DFT results

* MgHg3SeTe3 in R3m: PET-MAD-S 1.6 (machine-learned potential) min. optical phonon freq. at Γ (imag. as negative) 15.92 cm⁻¹